Calculated properties

interstitial H in amorphous InGaZnO4 (cooling rate of 270 × 10¹² K/s), per-site values, averaged | DD-PBE0 (remark: a learned potential made the glass; not checked against measurements; leaves out levels buried in the valence band, so may be too shallow; some of its traps are shallow in r2SCAN, and may ionise in a larger cell) | filled Kohn-Sham defect level relative to the conduction band minimum (charge -1, as a hydroxyl beside two trapped electrons): -1.84 eV
an O vacancy in amorphous In-Ga oxide (In:Ga = 1:5), mean over sites | HISS (remark: a learned potential made the glass; leaves out levels buried in the valence band, so may be too shallow) | occupied defect Kohn–Sham eigenvalue relative to the CBM, charge 0: -2.63 eV
H interstitial in amorphous In-Ga-Zn-O (In:Ga:Zn = 4:1:1), per-site values, averaged | HSE06 (remark: a learned potential made the glass; not checked against measurements; leaves out levels buried in the valence band, so may be too shallow; some of its traps are shallow in r2SCAN, and may ionise in a larger cell) | filled Kohn-Sham defect level relative to the conduction band minimum (charge -1, as a hydroxyl beside two trapped electrons): -0.66 eV
H interstitial in amorphous In-Ga-Zn-O (In:Ga:Zn = 1:3:2), per-site values, averaged | HISS (remark: a learned potential made the glass; not checked against measurements; leaves out levels buried in the valence band, so may be too shallow; some of its traps are shallow in r2SCAN, and may ionise in a larger cell) | filled Kohn-Sham defect level relative to the conduction band minimum (charge -1, as a hydroxyl beside two trapped electrons): -1.82 eV
H interstitial in amorphous In-Zn-O (In:Zn = 5:1), per-site values, averaged | HISS (remark: a learned potential made the glass; not checked against measurements; leaves out levels buried in the valence band, so may be too shallow; some of its traps are shallow in r2SCAN, and may ionise in a larger cell) | filled Kohn-Sham defect level relative to the conduction band minimum (charge -1, as a hydroxyl beside two trapped electrons): -0.92 eV
oxygen vacancy in amorphous In–Ga–O (In:Ga = 2:1), per-site values, averaged | HSE06 (remark: a learned potential made the glass; probably too shallow; leaves out levels buried in the valence band, so may be too shallow; some of its traps are shallow in r2SCAN, and may ionise in a larger cell) | occupied defect Kohn–Sham eigenvalue relative to the CBM, charge 0: -0.99 eV
oxygen vacancy in amorphous Ga–Zn–O (Ga:Zn = 2:1), per-site values, averaged | DD-PBE0 (remark: a learned potential made the glass; may be too deep; leaves out levels buried in the valence band, so may be too shallow) | occupied defect Kohn–Sham eigenvalue relative to the CBM, charge 0: -3.55 eV
H interstitial in amorphous In-Ga-Zn-O (In:Ga:Zn = 1:3:6), per-site values, averaged | DD-PBE0 (remark: a learned potential made the glass; not checked against measurements; leaves out levels buried in the valence band, so may be too shallow; some of its traps are shallow in r2SCAN, and may ionise in a larger cell) | filled Kohn-Sham defect level relative to the conduction band minimum (charge -1, as a hydroxyl beside two trapped electrons): -2.01 eV
a-In2O3 containing one V_O, per-site values, averaged | r2SCAN (remark: a learned potential made the glass; probably too shallow; leaves out levels buried in the valence band, so may be too shallow; some of its traps are shallow in r2SCAN, and may ionise in a larger cell) | occupied defect Kohn–Sham eigenvalue relative to the CBM, charge 0: -0.23 eV
an O vacancy in amorphous In-Ga-Zn oxide (In:Ga:Zn = 3:2:1), mean over 4 sites with 2 In + 1 Ga + 1 Zn around the O site | HSE06 (remark: a learned potential made the glass; probably too shallow; leaves out levels buried in the valence band; some of its traps are shallow in r2SCAN, and may ionise in a larger cell) | occupied defect Kohn–Sham eigenvalue relative to the CBM, charge 0: -1.15 eV
V_O in amorphous In-Ga-Zn-O (In:Ga:Zn = 2:1:3 at. ratio), averaged over 4 O sites, each coordinated by 2 In, 1 Ga and 1 Zn | HSE06 (remark: a learned potential made the glass; probably too shallow; leaves out levels buried in the valence band; some of its traps are shallow in r2SCAN, and may ionise in a larger cell) | occupied defect Kohn–Sham eigenvalue relative to the CBM, charge 0: -0.96 eV
an O vacancy in amorphous In-Ga-Zn oxide (In:Ga:Zn = 3:1:1), mean over sites | DD-PBE0 (remark: a learned potential made the glass; may be too deep; leaves out levels buried in the valence band, so may be too shallow; some of its traps are shallow in r2SCAN, and may ionise in a larger cell) | occupied defect Kohn–Sham eigenvalue relative to the CBM, charge 0: -1.69 eV